Computed values

crystal & space group & system & theory & result \\
\hline
3R delafossite YCuO$_2$ & - & hafnium dopant on an yttrium site, sublattice concentration 1/7 & r2SCAN+D3(BJ) & substitution energy 2.0 eV \\
Pd$_2$Te(001) surface & #139 & thickness t = 8.2 Å & r2SCAN+rVV10 & density of states within about 0.2 eV of the Fermi energy 0.573 states/eV per atom \\